Calculated properties

hafnium silicide Hf3Si2 [P4/mbm], (100) surface, 7.0 Å film / LDA / work function: 4.07 eV
TiSTe [P3m1], sheet, 1 layer / LDA (remark: doubtful) / work function: 5.38 eV
titanium chromium silicide TiCrSi2 [Imm2], (100) surface, 5.9 Å film / GGA-PBEsol (remark: doubtful) / work function: 3.77 eV
PdAg3 intermetallic [P-6m2], (11-20) surface, 4.2 Å film / GGA-PBEsol / work function: 4.54 eV